Computed values

We ran r2SCAN on TaIrZn in Imm2 and found that its lowest optical phonon at the zone centre (negative if imaginary) is 97.30 cm⁻¹.
We ran vdW-DF3-opt1 on the sodium silver telluride NaAgTe in #194 (remark: doubtful: it includes the strain energy of another functional's geometry) and found that its formation energy is -0.50 eV per atom.
We ran r²SCAN0 on NaCdPO4 in #82 and found that its calculated smallest direct gap is 6.538 eV.
When the barium tin oxide Ba3Sn2O7 in #65 ((001)-plane biaxial strain: +2%, cell clamped out of plane) is calculated with DD-RSH-CAM, the calculated band gap is 4.60 eV.
We ran HSE06 on ScCdPt4 in F-43m and found that its density of states within about 0.2 eV of the Fermi level is 0.332 states/eV per atom, its shear modulus (Hill average) is 61.91 GPa, its Young's modulus (Hill average) is 167.5 GPa, its elastic constant C11 is 247.1 GPa, its elastic constant C12 is 160.9 GPa and its elastic constant C44 is 78.93 GPa.
We ran M08-HX on the sodium magnesium bismuth oxide NaMgBiO4 in #82 (at 20 GPa) and found that its calculated smallest direct gap is 4.966 eV.
When the indium gallium aluminum nitride InGaAlN3 in #25 is calculated with r2SCAN (remark: without LO-TO splitting), the highest zone-center phonon is 745 cm⁻¹.
We ran r2SCAN on ordered InP0.25As0.25Sb0.5 in #25 ((001)-plane biaxial strain: +1%) and found that its volume is 31.2 Å³ per atom.